Simulation summary

We ran PBEsol on rescaled r2SCAN geometries on a free-standing 3 nm thick (100) film of Mo in Im-3m (19 atomic layers, 300 K, current along [011]) (remark: not checked against measurements) and found that its ballistic conductance per width (Fermi level shifted by -0.2 eV) is 34.7 G₀/nm, its ballistic conductance per width (Fermi level shifted by -0.1 eV) is 32.1 G₀/nm, its ballistic conductance per width (Fermi level shifted by +0.1 eV) is 32.6 G₀/nm and its ballistic conductance per width (Fermi level shifted by +0.2 eV) is 36.6 G₀/nm. We ran RPBE on rescaled r2SCAN geometries on an unsupported (100) film with a thickness of 0.54 nm, made of Cu in Fm-3m (3 atomic layers, 300 K, current along [011]) (remark: not checked against measurements) and found that its ballistic conductance per width (Fermi level shifted by -0.2 eV) is 8.43 G₀/nm, its ballistic conductance per width (Fermi level shifted by -0.1 eV) is 8.48 G₀/nm, its ballistic conductance per width (Fermi level shifted by +0.1 eV) is 8.94 G₀/nm and its ballistic conductance per width (Fermi level shifted by +0.2 eV) is 8.95 G₀/nm.